Computed values

crystal	case	functional	remark	result
α-cristobalite SiO2(101) with 4.9 single silanols per nm²	band of the bend of OH bonded to Si (mixed with the rock of CH3 bonded to N; the highest in wavenumber of 3 such; one mode per cell) at the reacting site after the step O-H* + HfCp(NMe2)3 → O-Hf(C5H5)(NMe2)2* + HNMe2, 1.6 nm² cell	rev-vdW-DF2	such values missed their lab check in r2SCAN+rVV10; the product may have lower forms	harmonic wavenumber 1177 cm-1
otherwise H-covered Si(110)	band of the antisymmetric deformation of GeH3 bonded to Ge (2 modes per cell) at the reacting site before the step GeH3* → GeH* + H2(g) (at two bonded surface atoms (Ge-GeH3 and Ge-H)), 1.3 nm² cell	r2SCAN+rVV10	-	harmonic wavenumber (intensity-weighted mean) 877 cm-1; harmonic wavenumber with D in place of H 623 cm-1